First-principles data

We ran r2SCAN+rVV10 on the reaction CH3S* → CH3* + S* at a full inhibitor layer of methanethiol (bound by MeSH → CH3S* + ½ H2; 8.1 per nm²) on bare W(110) (1.48 nm² cell) (remark: other bonds change too) and found that its partial charge of the reacting W atom at the transition state from Bader analysis is 0.31 e, its partial charge of the reacting C atom at the transition state from Bader analysis is -0.23 e and its partial charge of the reacting S atom at the transition state from Bader analysis is -0.67 e.